Simulation summary

compound; symmetry; case; functional; remark; result
V2Ti2MoC5; R3m; neutral C vacancy (site 2 of 5), 40-atom cell; PBEsol; doubtful: the cells may differ in a second way, such as a distortion that only some of them made, so their differences needn't come from the stated change; density of states within about 0.4 eV of the Fermi level 0.401 states/eV per atom
SnSiO4; P63mc; -; r²SCAN; -; formation energy -2.18 eV/atom
LuCoH3 (lutetium cobalt hydride); Cmcm; (100) surface plane, d_slab = 3.5 Å; HSEsol; -; computed band gap 0.93 eV
PtSTe; P21/m; -; HSE06; doubtful: it includes the strain energy of another functional's geometry; formation energy -0.40 eV/atom
SnGe5Si2; Amm2; carbon substitutional on silicon (CSi), site fraction 1/8; HSE06; -; substitution energy 2.45 eV
Ni6Pt2Co3FeV4; C2; -; MACE-MPA-0 (machine-learned potential); -; bulk modulus 210 GPa
Ca3Ag2Ge4 (calcium silver germanide); C2/m; gallium substitutional on germanium (GaGe) (3-fold site), site fraction 1/12; r²SCAN; -; density of states within about 0.4 eV of the Fermi level 0.358 states/eV per atom
Ru2Al3; I4/mmm; -; r²SCAN+rVV10; -; density of states within about 0.4 eV of the Fermi level 0.287 states/eV per atom
In4AlN5 (indium aluminum nitride); I-4m2; (100) surface plane, d_slab = 6.9 Å; r²SCAN; doubtful: the cells may differ in a second way, such as a distortion that only some of them made, so their differences needn't come from the stated change; surface energy 1.63 J/m2
Hg3SeTe2; P3m1; antimony substitutional on tellurium (SbTe) (site 3 of 4), site fraction 1/16; HSE06; doubtful; "net spin moment of the cell 0.000 μB; largest spin moment on one atom 0.000 μB"
RbKZrCl6 (rubidium potassium zirconium chloride); I-4; -; SCAN+rVV10; doubtful; electron effective mass 2.14 m_e
Pb4SnS5 (lead tin sulfide); C2/m; (010) surface plane, d_slab = 4.1 Å; r²SCAN+rVV10; -; electron affinity 3.06 eV
intermetallic Ca2PtZn3Ga4; P-4m2; neutral gallium-on-calcium antisite defect (GaCa), supercell of 30 atoms; HSE06; -; density of states within about 0.4 eV of the Fermi level 0.355 states/eV per atom
intermetallic Fe3Pd4Ni; I4/mmm; -; PBEsol+DMFT; -; computed band gap 0.00 eV
InGa6As7 (indium gallium arsenide); Imm2; germanium substitutional on gallium (GeGa) (site 2 of 3), site fraction 1/12; LDA; doubtful: it includes the strain energy of another functional's geometry; substitution energy 1.18 eV
Al2InNP2; Imm2; neutral phosphorus monovacancy (VP), supercell of 30 atoms; r²SCAN; -; "mean outward shift of the defect site's first shell of neighbours -0.128 Å; largest shift of a host atom 0.405 Å"
intermetallic La2Zn3Ag5; C2; -; PBEsol+D3; -; density of states within about 0.4 eV of the Fermi level 0.653 states/eV per atom
rhodium sesquioxide(II); -; (100) surface plane, d_slab = 14.5 Å; HSE06; -; "mean distance to the nearest neighbour 1.980 Å; distance between the film's outermost nuclei 12.93 Å; shortest distance between two atoms 1.952 Å"
CdAg2GeS4; Pmn21; silicon substitutional on germanium (SiGe), site fraction 1/4; r²SCAN+D3(BJ)-ATM; -; substitution energy -1.05 eV
SnLi8GeO8; Amm2; -; LDA; doubtful: it includes the strain energy of another functional's geometry; energy of mixing from Li4GeO4 and Li4SnO4 in the Cmcm structure 3.470 meV/atom
V2NiSi2 (vanadium nickel silicide); C2/m; iron substitutional on nickel (Fe(Ni)), site fraction 1/6; HISS; doubtful: the cell isn't fully relaxed; density of states within about 0.4 eV of the Fermi level 0.340 states/eV per atom
SmCd2; -; (10-10) film, about 9 Å thick, with Ag for the outermost Cd; PBEsol; -; work function 4.05 eV
Cu3AsS4; P-43m; Fe substituting for Cu, 1 in 12; PBEsol; -; "density of states within about 0.4 eV of the Fermi level 0.387 states/eV per atom; spin polarisation near the Fermi level 3.75 %; net spin moment of the cell 3.53 μB; largest spin moment on one atom 2.663 μB"
KTlI2 (potassium thallium iodide); R-3m; -; HSEsol; -; "computed widest gap near the Fermi level 3.675 eV; computed gap between filled and empty levels 3.675 eV"